Calculated properties

PBEsol on HSE06 geometries run on α-quartz silica, P_O, charge 0, spin 1/2, about C1 symmetry, nucleus: Si with 3 O at 1.61 to 1.62 Å and 1 P at 2.17 Å, 2.17 Å from the atom with the most spin, mean of 2 alike finished: net spin on the atom (in its Voronoi cell) = 0.023 electrons
PBE0-D3(BJ) run on the gas-phase reaction Mg(OiPr)2 → Mg(OH)(OiPr) + propene (remark: not checked against measurements) finished: activation enthalpy at 298 K (one step) = 252.8 kJ/mol, activation entropy at 298 K and 1 bar (one step) = 0 J/(mol K)
HSE06-D3(BJ)//r²SCAN+rVV10 run on mono-F-terminated Si(111), one F per top-layer Si, etch step (*Si)3Si• + HF(g) → (*Si)3SiF + H(g) (the dangling bond taking F from HF), 1.15 nm² cell (remark: not checked against measurements) finished: reaction energy (from the separated reactants to the separated products) = 0.35 eV
RPBE//rev-vdW-DF2 run on CH3C(O)NCH2* + O* → CH3C(O)NCH* + OH* on Ru(0001) (remark: not checked against measurements) finished: reaction energy (each species adsorbed separately) = 0.71 eV
transition-state theory on r²SCAN+rVV10 run on a-HfO2 slab with 6.7 surface OH per nm², reaction [C4H4N]* + HfCp(NMe2)3 → NMe2* + [C4H4N]Hf(C5H5)(NMe2)2 (HfCp(NMe2)3 = (cyclopentadienyl)tris(dimethylamido)hafnium) at a full inhibitor layer of pyrrole (bound by pyrrole + OH* → C4H4N* + H2O; 3.3 per nm²), 1.19 nm² cell, gas at 10 Pa (remark: not checked against measurements; one patch of a glass that a learned potential made; with estimated vibrations) finished: Arrhenius activation energy of desorption of the gaseous product (250 °C) = 1.05 eV, log10 of the prefactor of desorption of the gaseous product in s⁻¹ (250 °C) = 21.2, log10 of the rate constant of desorption of the gaseous product in s⁻¹ (250 °C) = 11.1
rev-vdW-DF2 run on Si in place of one Al atom 2.7 Å below the Al-terminated γ-TiAl(110) surface, indices of the four-atom cell (remark: this method missed its lab check on pure metals) finished: substitution energy (Si taken from solid Si, Al returned to solid Al) = -0.33 eV, segregation energy (from the like site 5.5 Å deep, negative if this site is favored) = 0.06 eV
DFT (r2SCAN) run on one additional Cl atom incorporated in an amorphous WSi2 matrix, mean over cells (remark: not checked against measurements; the glass itself settled at a site, which makes this unsure; a site's energy may be too low, if the glass itself settled; a most stable site has a host atom moved to another place, and a lower one may have been missed; a learned potential made the glass) finished: zero-point correction to the solution energy at the most stable site (from Cl2 gas) = 0.03 eV
rev-vdW-DF2//r²SCAN+rVV10 run on Hf(NEtMe)4 adsorbed on hydroxylated bixbyite Y2O3(111), with 3.1 bridging OH per nm², coverage 0.52 per nm², reacted: HfC12H33N4 (with H from the surface, on O and Y) (remark: not checked against measurements; other products may be lower) finished: reactive adsorption energy from the gas (negative if exothermic) = -1.82 eV
HSE06 on r²SCAN geometries run on amorphous oxide of In and Zn in the atomic ratio 1:1, O atom (neighbours Zn at 2.05 Å (which has 4 O), In at 2.11 Å (4 O), Zn at 2.14 Å (5 O), Zn at 2.14 Å (5 O); 2.36 Å from the defect) at an O vacancy holding one H (charge -1; as H on metal; the missing O was bonded to 3 In and 1 Zn; nearest metals In at 1.7 Å, In at 2.3 Å, In at 2.5 Å, In at 2.5 Å and Zn at 3.5 Å) (remark: such values missed their lab check; a learned potential made the glass; it may ionize in a larger cell; metals trap two of the electrons, and in HSE06 such forms are almost never as stable as charge +1) finished: quadrupole coupling C_Q of ¹⁷O = -3.43 MHz, field-gradient asymmetry η = 0.66
HSE06 (relaxed in HSE06) + transition-state theory with r²SCAN prefactors run on interstitial H2 molecule in 5:1:3 amorphous In-Ga-Zn oxide (ratio In:Ga:Zn), mean over sites beside voids (remark: a learned potential made the glass; not checked against measurements) finished: log10 of the lowest-barrier hop's rate per second (charge 0, H2 moves to another place, at 100 °C) = -4.1, log10 of the lowest-barrier hop's rate per second (charge 0, H2 moves to another place, at 250 °C) = 0.7, log10 of the lowest-barrier hop's rate per second (charge 0, H2 moves to another place, at 400 °C) = 3.3
ωB97M-V//r²SCAN+rVV10 run on Cl-terminated Si(001)-(2×1) with one subsurface Ge atom directly below the reaction site, reaction SiH4(g) + Cl* → H* + SiH3Cl(g) (exchange with a surface group; the two bonds swap partners) at a surface Si atom, 2.36 nm² cell (remark: not checked against measurements) finished: activation barrier (from the adsorbed state) = 1.67 eV, transition-state energy (relative to the separated reactants) = 1.52 eV, reverse barrier (from the adsorbed products) = 1.60 eV
rev-vdW-DF2 run on adsorbed CHCHCCCH on CoSi(100) (mixed Co/Si termination, 16.2 Si/nm² preadsorbed), 1.17 nm² cell (remark: this method missed its lab check on clean surfaces; the surface itself rearranges; the layer rearranges into a lower form than its reference; an adsorbed state may be short-lived; the layer is metastable) finished: formation energy (against CH4(g) and H2(g)) = 6.29 eV, change in adsorption energy from the clean surface (positive if weaker) = 0.08 eV
harmonic transition-state theory on RPBE//rev-vdW-DF2 run on elementary step cyclo[CCCHCHCHCH]_ads → cyclo[CCCCHCHCH]_ads + H_ads at the Al-terminated Al3Ti(110) surface finished: log10 of the forward rate constant in s⁻¹ (200 °C) = -4.6, log10 of the forward rate constant in s⁻¹ (300 °C) = -1.5, log10 of the forward rate constant in s⁻¹ (400 °C) = 0.6, log10 of the backward rate constant in s⁻¹ (300 °C, per site at unit coverages) = 3.2
LAK on r²SCAN geometries run on amorphous oxide of In and Ga in the atomic ratio 1:1, O atom (bonded to 2 In and 1 Ga; 3.47 Å from the defect) at interstitial H (charge -1; as H on metal; nearest metals Ga at 1.5 Å, In at 1.9 Å, In at 3.1 Å, Ga at 3.2 Å and Ga at 3.2 Å) (remark: such values missed their lab check; a learned potential made the glass; usually not the lowest form at this charge) finished: quadrupole coupling C_Q of ¹⁷O = -4.40 MHz
DFT-PBEsol run on hexagonal cobalt (Co) [P63/mmc, no. 194], cleavage fracture on a (0001) plane decorated with Ag_Co substitutional defects, 4.78 Ag per nm² or 1 per 4 primitive cells of the plane, neutral cell, cut between atomic planes 1.98 Å apart finished: rigid separation energy (at a rigid opening of 2.2 Å) = 4.182 J/m², rigid separation energy (rigidly separated, far apart) = 4.483 J/m²
hybrid DFT (HSE06) run on near-interface O vacancy in Al2O3/4H-SiC(0001), 4.8 Å into the amorphous Al2O3 from interface 1, the Si face, (0001), of 4H-SiC against Al2O3, at a site bonded to 4 Al (remark: one site in one model; a lower structure may be missing; this method missed its lab check) finished: transition level above valence band of 4H-SiC (+2/0) = 1.63 eV, transition level below conduction band of 4H-SiC (+2/0) = 1.51 eV, transition level above valence band of amorphous Al2O3 (+2/0) = 3.68 eV, transition level below conduction band of amorphous Al2O3 (+2/0) = 1.75 eV
PBEsol on rescaled r²SCAN geometries run on Ag [Fm-3m], free-standing 1.74 nm thick (110) film, 12 atomic layers (remark: not checked against measurements) finished: excess energy over the bulk crystal (0 K) = 0.142 eV/atom, excess energy per nominal surface area (0 K) = 1.18 J/m²
RPBE ΔSCF on r²SCAN+rVV10 geometries run on (2×2) phase of fcc-site O on Ir(111) at 1/4 ML coverage, N atom (bonded to 2 C and Hf, and to Ir of the surface; one of 2 alike) of intact adsorbed Hf(NMe2)4, coverage 0.98 per nm² (remark: not checked against measurements) finished: core-level N 1s binding-energy shift (relative to N bonded to 2 C and Hf in gaseous Hf(NMe2)4, after adding the adsorbate-free surface's work function) = 0.44 eV
DFT (r2SCAN) run on polar orthorhombic Hf0.5Zr0.5O2 with Ce substituting for 6.25% of the cations, (111) film at +1% biaxial strain, one quasi-random Hf15Zr15Ce2O64 cell, uniform polarization reversal with the polar and spacer layers swapping roles (remark: not checked against measurements) finished: energy of the reversed state relative to the start, with the dopants left in place = 0.0 meV per formula unit, spontaneous polarization (half the charge switched along c) = 47.0 μC/cm²
RPBE//rev-vdW-DF2 run on cubic hafnium(IV) nitride (remark: not checked against measurements) finished: harmonic enthalpy of formation at 298 K (from solid Hf and N2 gas at 1 bar) = -1.304 eV/atom
LC-ωPBE-D3(BJ)/SMD//B3LYP-D4 with no outer waters and a literature proton hydration energy run on aqueous equilibrium [Bi(C2H3N3)(H2O)7]³⁺ ⇌ [Bi(C2H3N3)(OH)(H2O)4]²⁺ + 2 H2O + H⁺, ligand, in any protonation state: 1,2,4-triazole (remark: the same calculation in ωB97M-V/SMD missed its lab check; the method's mean absolute error on like measurements is 4.1 log units) finished: pKa at 25 °C = -1.3
PBE0-D3(BJ) on r²SCAN+rVV10 geometries run on hydrogenated silicon nitride glass (SiN:H, H atomic fraction 20%) represented by Si44N62H26, one NO molecule, at one cell's lowest site, centred 2.8 Å from the nearest atom of the undisturbed glass, closest contact N to H 2.39 Å (remark: not checked against measurements; the glass is a bond-switching model; the search can miss sites where the gas takes an electron or reacts) finished: solution energy (from the free gas, negative if bound) = -0.39 eV
DFT (r2SCAN) run on the Si vacancy on Ir/Si-terminated MnP-type IrSi(010), ideal cut (remark: not checked against measurements; the perfect crystal would probably distort at 0 K; a lower path may exist; this ideal face wouldn't be stable in equilibrium; the crystal distorts easily, so it may depend on the cell) finished: Vineyard attempt frequency (across [100]) = 50 THz, magnitude of the saddle's imaginary frequency (across [100]) = 3.2 THz
ωB97M-V//ωB97X-D3(BJ) run on PO2Cl⁻(g) → PO2⁻(g) + Cl(g) (remark: not checked against measurements) finished: dissociation energy at 0 K = 2.16 eV
rev-vdW-DF2 run on reaction 3/2 NiAl(s) + Ni(CH2CHCH2)Cp(g) → 1/2 Ni5Al3(s) + 11/2 C(s) + 5/2 CH4(g) (remark: this method missed its lab check, putting depositions too far uphill) finished: electronic reaction energy = -4.69 eV, reaction free energy with each gas at 1 bar (200 °C) = -5.39 eV, reaction free energy with each gas at 1 bar (300 °C) = -5.53 eV, reaction free energy with each gas at 1 bar (400 °C) = -5.65 eV
HSE06-D3(BJ) on r²SCAN+rVV10 geometries run on lone Ar atom on a single substrate-free layer of pristine 2D h-BN, in its physisorption well finished: calculated gap between the filled and empty levels at Γ (in a periodic sheet of 72 atoms) = 5.63 eV
RPBE on r²SCAN geometries run on trigonal ditungsten carbide (W2C) [P-31m, no. 162], Ag_W, rich limits set by the pure elements or spontaneous vacancies, ignoring other compounds (remark: not checked against measurements) finished: solution energy (W-rich, Ag from bulk Ag) = 2.44 eV, solution energy (C-rich, Ag from bulk Ag) = 2.39 eV
hybrid DFT (HSE06) run on yttrium and tantalum co-doped tetragonal-phase HfO2 (P42/nmc), at 12.5% and 12.5% of cation sites, respectively, stress-free, one quasi-random Hf24Y4Ta4O64 cell (remark: not checked against measurements; the tetragonal cell is distorted, and is tetragonal only on average) finished: mean optical permittivity = 4.45
optB88-vdW//rev-vdW-DF2 run on trigonal Al3Ni2(11-21) surface [P-3m1, no. 164], outer planes as cut: Ni/Al/Ni/Al at depths of 0.0/0.3/0.5/0.9 Å, axes: 4.0 × 4.0 × 4.9 Å (remark: not checked against measurements) finished: surface energy (at mid-range chemical potentials) = 2.37 J/m²
B2GP-PLYP-D3(BJ)//ωB97X-D3(BJ) run on polar dissociation of an isolated AlFBr2 molecule to AlFBr⁺ and Br⁻ by electron impact (remark: not checked against measurements) finished: thermochemical threshold energy at 0 K = 8.96 eV
rev-vdW-DF2 run on acac adsorbed on Rh(211), acac: acetylacetonate finished: net Bader charge on the adsorbate = -0.56 e, work function change on adsorption (one adsorbate per 1.07 nm²) = -0.41 eV, highest harmonic wavenumber of the adsorbate = 3050 cm-1
r²SCAN-D4//ωB97X-D3(BJ) run on gas-phase dissociation tBuCOOH → (CH3)3CCO2 + H, parent molecule: pivalic acid (remark: not checked against measurements) finished: bond dissociation energy at 0 K = 4.21 eV